Compound & Space group & System & Theory & Result \\
\hline
YAlSbAsO8 & No. 119 & constrained to the YScSbAsO8 lattice & AM05 & calculated minimum direct band gap 1.260 eV \\
Li2Cu & No. 139 & - & HSE12s & volume per atom 15.5 A^3/atom \\
MgLa2GeO6 & No. 148 & +2% strain applied along the [11-20] axis & r²SCAN & εs 26.0 \\
LiAg3Ge2O6 & No. 4 & - & HSE06 & heat of formation -1.14 eV atom⁻¹ \\
TaVIr2O8 & No. 71 & (001) biaxial strain, ε = -1% & PBEsol & DOS within ~0.4 eV of EF 0.391 states/eV per atom; spin polarization near EF 26.92 %; largest local magnetic moment (spin contribution) 0.802 Bohr magnetons; E_strain 4.664 meV atom⁻¹; avg. in-plane stress (+ = tension) -7.230 GPa \\
Al3NPAs & No. 156 & -1% strain applied along the [1-100] axis & r²SCAN & average Poisson strain 0.301 % \\
In2Ga4AsN3Sb2 & No. 1 & - & HSE06 & DOS within ~0.4 eV of EF 0.053 states/eV per atom \\
TiW2Co & Imm2 & - & PBEsol & DOS within ~0.2 eV of EF 1.010 states/eV per atom; mean Fermi velocity ⟨vF⟩ 2.759 10⁵ m/s; spin polarization near EF -6.56 %; shear modulus (VRH average) 75.32 GPa; Hill-averaged Young's modulus 203.7 GPa; largest local magnetic moment (spin contribution) 1.063 Bohr magnetons \\